formula	space group	case	functional	remark	theoretical E$_{g}$ [eV]
GeI3	R-3	-	evGW0@r2SCAN	-	4.18
BaYSb	I4/mmm	-	hybrid DFT (HSE06)	-	0.00
CaH$_{2}$	Fm$\bar{3}$m, cubic	-	WC	-	0.00
Ba$_{2}$TiSnO$_{6}$	P4/mmm, tetragonal	[001]–[110] shear strain: +5.4%	hybrid DFT (HSE06)	-	4.00
Sc$_{2}$FeGa$_{4}$Sn$_{2}$	I4/mmm, tetragonal	-0.75% biaxial strain parallel to (001)	DFT-LDA	-	0.00
ordered Mg$_{0.5}$Hg$_{0.25}$Zn$_{0.25}$Se$_{0.25}$Te$_{0.75}$	P1, triclinic	-	vdW-DF-C09	-	1.00
In$_{6}$TeSe$_{2}$S$_{3}$	P3m1, trigonal	-	r2SCAN+D4	-	0.38
MoAu$_{5}$	P$\bar{6}$2m, hexagonal	-	hybrid DFT (HSE06)	-	0.00
Fe$_{7}$RhNi$_{2}$	P3m1, trigonal	-	DFT (PBEsol)	doubtful	0.00
C$_{9}$H$_{8}$BrNO$_{2}$	P$\bar{1}$, triclinic	at a pressure of 8 GPa	HSE06+D3	-	2.16
Sr2In6Sn	P-3m1	-	hybrid DFT (HSE06)	-	0.00
MoCo$_{4}$Al$_{5}$	P4/mmm, tetragonal	+2.4% biaxial strain parallel to (001)	optPBE-vdW	-	0.00